Simulation summary

| formula | symmetry | system | theory | remark | result | lab value |
|---|---|---|---|---|---|---|
| zirconium manganese germanide (ZrMn6Ge6) | P6/mmm, No. 191 | (10-11) surface, film thickness 3.8 Å | PET-OMat-S (machine-learned potential) | - | surface energy 1.46 J/m² | - |
| MnAl intermetallic | P4/mmm, No. 123 | - | LDA | - | density of states within about 0.4 eV of the Fermi level 0.730 states/eV per atom; spin polarisation near the Fermi level -34.18 %; largest spin moment on one atom 2.006 μB | MnAl (τ, P4/mmm): ordered moment = 1.94 μB (for Mn) |
| D022 VAl3 | - | Ga_V, 1 in every 9 substituted | r²SCAN | - | lattice constant a 3.788 Å; lattice constant c 8.181 Å; mean distance from the doped site to its 12 nearest neighbours 2.801 Å; change in volume per atom 1.620 % | - |
| zinc-blende FeN | - | - | r²SCAN | - | density of states within about 0.4 eV of the Fermi level 0.615 states/eV per atom | - |
| LaPd9In2 intermetallic | P4/mmm, No. 123 | Ga_In, 1 in every 4 substituted | TM | - | density of states within about 0.4 eV of the Fermi level 0.658 states/eV per atom | - |
| CaAlSiH (11-20) | P3m1, No. 156 | film thickness 4.1 Å | HSE12 | - | calculated smallest direct gap 1.765 eV | - |
| WMoRuNi | Pmmm | - | GGA-PBEsol | - | density of states within about 0.4 eV of the Fermi level 0.651 states/eV per atom | - |
| Sc5N4 | R-3m | neutral Sc vacancy (site 1 of 3), 36-atom cell, N-rich | LDA | doubtful: it includes the strain energy of another functional's geometry | defect formation energy 2.84 eV | - |
| TiW2 intermetallic | I4/mmm, No. 139 | (001) surface, film thickness 4.7 Å | r²SCAN | - | calculated band gap 0.00 eV | - |
| titanium niobium carbide (Ti5NbC3) | C2/m, No. 12 | - | r2SCAN+SOC | - | density of states within about 0.4 eV of the Fermi level 0.560 states/eV per atom | - |
| Ru2RhCoAl4 intermetallic | R3m, No. 160 | (11-20) surface, film thickness 10.4 Å | WC | - | density of states within about 0.2 eV of the Fermi level 0.688 states/eV per atom | - |
| titanium silicide (Ti2Si) | I4/mcm, No. 140 | Zn_Si, 1 in every 8 substituted | GGA-PBEsol | - | density of states within about 0.4 eV of the Fermi level 0.803 states/eV per atom | - |